DFT results

At the DD-PBE0 on HSE06 geometries level, the phosphorus-carbon pair (P_Si–C_O) in α-quartz SiO2 (P3_221) (charge 0, spin 1/2, about C1 symmetry, nucleus: O with 2 Si at 1.60 to 1.62 Å, 2.77 Å from the atom with the most spin) shows a ¹⁷O isotropic hyperfine coupling constant of -1.88 MHz, a uniaxial hyperfine constant b of the oxygen-17 nucleus (A∥ = a + 2b) of -0.88 MHz, an e²qQ/h for ¹⁷O of -5.39 MHz and a spin-up minus spin-down electron count in the atom's Voronoi cell of 0.004 electrons.